DFT results

At the PBEsol level, Si: silicon with 1 B and 2 O added, and 2 Si removed, in charge state −1, structure 7a01de shows an E_rel (start = 0) of 0.19 eV.